Calculations on monoclinic In2Sn5Bi2 (C2/m) with RPBE (remark: on (100)) yield a double-layer capacitance (RPBE) of 18.0 μF/cm² and a PZC (RPBE) of -0.94 V.